Computed values

Formula; Space group; Case; Functional; Remark; Result; experiment
Zn2InSbO6; R3; (2-1-16) surface; r²SCAN; may be polar; surface energy per unit area 1.47 J/m²; -
MnP-type PtGe; -; -; isotropic Eliashberg theory in PBEsol; -; Tc (isotropic Migdal–Eliashberg) 0.0 K; superconducting temperature 0.4 K (B31)
Ba2ThO4; Pbam; -; r²SCAN; -; "shear modulus G 39 GPa; Young's modulus of elasticity 102 GPa"; -
La2Pt4AlSi3; P-4m2; -; r²SCAN; -; "shear modulus G 49 GPa; Young's modulus of elasticity 131 GPa"; -
Tl2PbO4; Fd-3m; -; r²SCAN; -; "shear modulus G 18 GPa; Young's modulus of elasticity 52 GPa"; -
MgP2; Pna21; -; HSE06; -; theoretical Eg^dir 2.32 eV; -
BaIr2B2; I4/mmm; -; r²SCAN; -; net spin moment 0.00 μB/atom; -
Tl2TiO3; Pnma; -; r²SCAN+U; -; bulk modulus B 25 GPa; -
Cu2Al2Se3S; C2; (101) face; r²SCAN+rVV10; -; surface energy per unit area 0.70 J/m²; -
Ho3GaS6; Cmc21; -; at 0 K, r²SCAN; -; "largest linear electro-optic coefficient at constant strain 2.56 pm/V; largest clamped electro-optic figure of merit n³r/ε with ε along the field 3.09 pm/V; maximum clamped electro-optic figure of merit n³r 39.0 pm/V"; -
YBi3O6; Ia-3; -; HSE06; -; theoretical band-gap energy 3.57 eV; -
BaTa8O14; Pbam; -; strained cells' levels (r²SCAN, without spin-orbit coupling); -; valence-band deformation potential 1.4 eV; -
TiV2O4; C2/m; -; r²SCAN; -; E_form -2.74 eV per atom; -
V5C2; C2/c; -; r²SCAN; -; theoretical band-gap energy 0.00 eV; -
ScAlO3; R-3; -; r²SCAN; -; "shear modulus G 106 GPa; Young's modulus of elasticity 274 GPa"; ScAlO3 (perovskite, Pnma): shear modulus 140 GPa (isotropic aggregate)
AgSnF6; P-1; -; Boltzmann equation in the hybrid HSE06; -; "off-diagonal fraction κOD/κL at 300 K from phonon Boltzmann transport at the HSE06 level 18.53 %; mode-averaged phonon linewidth normalized by frequency at 300 K with the HSE06 hybrid functional 6.2 %"; -
Mn5V4O12; C2/c; -; r²SCAN+U; -; "D_calc 4.76 g/cm3; decomposition energy ΔEd (compound minus competing phases) 10 meV per atom"; -
MnNi2; I41/amd; -; r²SCAN; the magnetic order is undecided; "largest atomic magnetic moment 3.56 μ_B; saturation magnetization 1.65 T; magnitude of the spin polarization at the Fermi level 35 %; energy of the lowest non-ferromagnetic order relative to the ferromagnetic state 2 meV per magnetic atom"; -
La3InTe6; Cmc21; -; r²SCAN, of the electrons alone, at long wavelengths; -; "birefringence 0.110; index of refraction 2.916"; -
ordered Mg0.5Cd0.5S; P-4m2; -; r²SCAN; -; "D_calc 3.48 g/cm3; decomposition energy ΔEd (compound minus competing phases) 17 meV per atom; cohesive energy per atom 3.40 eV per atom"; -
Al2(CN2)3; R-3c; -; BSE on r²SCAN; -; "linear dichroism at the C 1s absorption edge 11.70 Mb; energy of the first C K-edge peak below the conduction band minimum (BSE) 3.3 eV"; -
Pr2SeS2; Pnma; (100) face; r²SCAN; 4f levels left out; IP 6.02 eV; -
AcGaO3; Pm-3m; (100) surface; r²SCAN; -; surface energy per unit area 1.66 J/m²; -
Na2MgTe2; Ibam; (130) face; r²SCAN+rVV10; perhaps lowered by a distortion; surface energy per unit area 0.37 J/m²; -
Ba3P4; Fdd2; -; the Bethe-Salpeter equation for an X-ray absorption spectrum (on r²SCAN's bands); at one of P's 2 sites; BSE absorption cross-section at the first P K-edge peak 0.27 Mb; -
AsSe2; C2; -; DD-RSH-CAM with spin-orbit coupling; -; theoretical band-gap energy 2.16 eV; -
TiTa4W3; P4/mmm; -; r²SCAN; -; net spin moment 0.00 μB/atom; -
Ga3SiCN3; Pm; -; HISS; -; "band gap calculated with HISS 4.65 eV; theoretical difference between the lowest direct and fundamental band gaps (E_dir − Eg) in HISS 0.00 eV"; -
double perovskite Ba2InNbO6; -; -; Boltzmann equation in r²SCAN; -; "wave-like tunneling fraction of the lattice thermal conductivity at 300 K from the Boltzmann transport equation with r2SCAN 7.26 %; ratio of largest to smallest principal lattice thermal conductivity at 300 K from the phonon Boltzmann equation at the r²SCAN level 1.00; 300 K lattice thermal conductivity (LTC) in the lowest-κ direction from r2SCAN Boltzmann transport calculations 5.61 W/(m K); mode-averaged phonon linewidth normalized by frequency at 300 K with the r2SCAN meta-GGA 2.5 %; isotropic average of the lattice thermal conductivity tensor at 300 K (Boltzmann transport, r2SCAN meta-GGA) 5.61 W/(m K)"; -
CaGd2Te4; P2/m; -; Boltzmann equation in r²SCAN+rVV10; -; "wave-like tunneling fraction of the lattice thermal conductivity at 300 K from the Boltzmann transport equation with r2SCAN 2.00 %; average frequency-normalised phonon linewidth at 300 K (Boltzmann transport, r2SCAN) 1.20 %"; -
ordered MgSe0.2S0.8; I4/mmm; carriers: electrons; HSE06; -; minimum vertical separation between the two lowest conduction bands near the CBM (HSE06, up to 5 eV) 0.24 eV; -
Fe13Co3; Pm-3m; (100) face; r²SCAN; -; surface energy per unit area 2.65 J/m²; -